Computed values

outward hopping of atomic oxygen at Si-terminated tetragonal WSi2(112), the most weakly bound atom of an adsorbed layer of 9.7 O atoms/nm² (8 per cell), with the others left on the surface, from its most stable site up to 2.15 Å deep to that on the surface by BEEF-vdW on rescaled rev-vdW-DF2 geometries (remark: not checked against measurements; the layer reconstructs the surface, and other reconstructions may be lower; metastable, as a structure with another adatom moved lies lower) → overall classical barrier height (ZPE excluded) 0.17 eV
germanium, Nb on a lattice site, net spin 1 μB at charge 0 and 2 μB at charge -1 by DD-r2SCAN (remark: such values missed their lab check) → vertical transition energy for radiative electron capture, initial charge state 0 0.59 eV, vertical electron photoionization energy of the defect in charge state -1 0.65 eV, vertical PL energy, valence band hole captured by the defect at q = -1 0.05 eV, E_opt (vertical), hole photoionization to the valence band from charge 0 0.11 eV